## C18H16BrN [#2]
r2SCAN+rVV10 results
E_form: 0.00 eV/atom

## Rb2Pt3PuS6 [Fmmm]
r2SCAN+rVV10 results
magnetic moment per atom: 0.00 μB per atom

## LaHfPd2 [#123]
r²SCAN results
plasma energy: 4.90 eV
RMS Fermi velocity: 5.12 ×10⁵ m/s
resistivity–mean free path product (ρλ): 11.4 ×10⁻¹⁶ Ω m²
lowest free-carrier plasma energy: 3.69 eV
highest plasma frequency ωp in any direction: 5.41 eV
resistivity–mean free path product along the best axis: 9.72 ×10⁻¹⁶ Ω m²

## V5Cu [#65]
r²SCAN results
plasma energy: 3.31 eV
RMS Fermi velocity: 2.49 ×10⁵ m/s
resistivity–mean free path product (ρλ): 12.0 ×10⁻¹⁶ Ω m²
lowest free-carrier plasma energy: 2.78 eV
highest plasma frequency ωp in any direction: 3.87 eV
resistivity–mean free path product along the best axis: 8.89 ×10⁻¹⁶ Ω m²

## Rb5SiAs3 [#62]
r2SCAN + SOC results
valence-band spin splitting Δv: 0.00 meV
linear-in-k valence-band spin-splitting parameter: 0.00 eV Å
CB spin splitting: 0.00 meV
conduction-band spin-splitting constant α: 0.00 eV Å

## Ba4LaBi3O12 [#229]
r²SCAN results
interband part of Im ε(ω) at a photon energy of 3 eV: 2.7
interband part of Im ε(ω) at a photon energy of 5 eV: 2.1

## Sr3Ni2Sb4 [#12]
r2SCAN+rVV10 results
minimum nickel–antimony bond distance d_min: 2.41 angstrom
minimum strontium–nickel bond distance d_min: 3.17 angstrom
minimum strontium–antimony bond distance d_min: 3.36 angstrom

## Bi12TiO20 [I23]
r²SCAN results
O 2p PDOS per atom integrated over occupied states: 5.0
occupied O 2p band center relative to the valence band maximum: -2.32 eV

## Pd6SnTeS [#107]
r²SCAN results
average Pd Bader charge: -0.11 e
average Sn Bader charge: 0.89 e
average Te Bader charge: 0.22 e
average S Bader charge: -0.43 e

## ordered Mg0.2Hg0.8S [#156]
r2SCAN+rVV10 shifted to the HSE06 gap results
ordinary-ray index of refraction at a wavelength of 589 nm: 2.65
c-axis refractive index at 589 nm: 2.71

## Y3Ru2Zn4 [#12]
r²SCAN results
mean atoms-in-molecules (AIM) basin volume for Y: 15.9 Å³
mean atoms-in-molecules (AIM) basin volume for Ru: 24.5 Å³
mean atoms-in-molecules (AIM) basin volume for Zn: 19.3 Å³

## Ba2Pd6AuP [#12]
HSE results
calculated band gap with SOC: 0.00 eV

## La2Pd3AuAl4 [#115]
r²SCAN results
minimum palladium–aluminum bond distance d_min: 2.51 angstrom
minimum gold–aluminum bond distance d_min: 2.57 angstrom
minimum lanthanum–palladium bond distance d_min: 3.37 angstrom

## Ba8NiIn2 [#12]
r²SCAN results
E_form: -0.18 eV/atom

## La2AlRhO6 [Fm-3m]
r²SCAN results
single-crystal elastic constant C11: 399 GPa
single-crystal elastic constant C12: 113 GPa
single-crystal elastic constant C44: 73.6 GPa

## LaCo2Sn2 [#12]
r²SCAN results
La 5d PDOS per atom integrated over occupied states: 2.2
EF-referenced center of mass of the occupied La 5d partial DOS: -2.30 eV
La 4f PDOS per atom integrated over occupied states: 0.2
EF-referenced center of mass of the occupied La 4f partial DOS: -1.42 eV
Co 3d PDOS per atom integrated over occupied states: 7.8
EF-referenced center of mass of the occupied Co 3d partial DOS: -2.01 eV

## CsBrF6 [#148]
r²SCAN results
bulk-to-shear modulus ratio: 2.29
P-wave velocity VP: 2.42 km/s
vt: 1.27 km/s
average sound speed v_avg: 1.42 km/s
Debye temperature: 161 K
κ_min: 0.40 W/m-K

## SrBeAsH [#156]
r²SCAN results
E_form: -0.86 eV/atom

## Zr2FeZn [#123]
r²SCAN results
interband part of Im ε(ω) at a photon energy of 0.5 eV: 35
interband part of Im ε(ω) at a photon energy of 0.75 eV: 35
interband part of Im ε(ω) at a photon energy of 1 eV: 31
interband part of Im ε(ω) at a photon energy of 1.25 eV: 23
interband part of Im ε(ω) at a photon energy of 1.5 eV: 24
interband part of Im ε(ω) at a photon energy of 2 eV: 19

## CoRh4CuGa2 [#123]
r²SCAN results
saturation magnetic polarisation Js: 0.41 T
P(EF): -17 %

## RaSrPdF6 [#41]
r²SCAN results
m*_DOS (electrons): 23 mₑ
CB effective density of states at room temperature: 2.8e+21 per cm³
gap to the next-higher conduction band: 0.00 eV
hole eff. mass: 22 mₑ
m*_DOS,h: 28 mₑ
VB effective density of states at room temperature: 3.7e+21 per cm³

## Ca2Pd4CuGa3 [#115]
r²SCAN results
width of the hyperbolic frequency range: 0.00 eV
interband ε2 averaged over 800–2500 nm: 41

## Ta2Ni9Au [#123]
r²SCAN results
plasma energy: 2.80 eV
RMS Fermi velocity: 3.90 ×10⁵ m/s
resistivity–mean free path product (ρλ): 26.4 ×10⁻¹⁶ Ω m²
lowest free-carrier plasma energy: 1.73 eV
highest plasma frequency ωp in any direction: 3.20 eV
resistivity–mean free path product along the best axis: 20.6 ×10⁻¹⁶ Ω m²

## Ti2CBi [#166]
r²SCAN results
E_form: -0.59 eV/atom

## CaYPt [#12]
r²SCAN results
Y 4d PDOS per atom integrated over occupied states: 2.1
EF-referenced center of mass of the occupied Y 4d partial DOS: -2.15 eV
Pt 5d PDOS per atom integrated over occupied states: 9.2
EF-referenced center of mass of the occupied Pt 5d partial DOS: -3.54 eV

## Y2Ir3Ge5 [#36]
r²SCAN results
E_form: -0.74 eV/atom

## K2NaAg3(CN)6 [#162]
r²SCAN results
K 3p PDOS per atom integrated over occupied states: 6.0
occupied K 3p band center relative to the valence band maximum: -12.15 eV
Ag 4d PDOS per atom integrated over occupied states: 9.7
occupied Ag 4d band center relative to the valence band maximum: -2.75 eV
C 2p PDOS per atom integrated over occupied states: 2.5
occupied C 2p band center relative to the valence band maximum: -3.29 eV

## SnP4O11 [#2]
r²SCAN results
Sn 5s PDOS per atom integrated over occupied states: 1.8
occupied Sn 5s band center relative to the valence band maximum: -2.79 eV
Sn 5p PDOS per atom integrated over occupied states: 0.9
occupied Sn 5p band center relative to the valence band maximum: -4.18 eV
P 3p PDOS per atom integrated over occupied states: 1.1
occupied P 3p band center relative to the valence band maximum: -6.80 eV

## Rh5Ir6Zn [#71]
r²SCAN results
mean atoms-in-molecules (AIM) basin volume for Rh: 13.1 Å³
mean atoms-in-molecules (AIM) basin volume for Ir: 15.3 Å³
mean atoms-in-molecules (AIM) basin volume for Zn: 9.7 Å³

## KCuCo3O8 [#12]
r2SCAN+U results
minimum cobalt–oxygen bond distance d_min: 1.85 angstrom
minimum copper–oxygen bond distance d_min: 1.95 angstrom
minimum potassium–oxygen bond distance d_min: 2.77 angstrom

## Na2TlPuCl8 [#10]
r2SCAN+U results
E_above_hull: 30 meV/atom
crystal density: 3.86 g/cc

## Na5Dy4Si4O16F [#82]
r²SCAN results
ΔE(VB1–VB2): 0.00 eV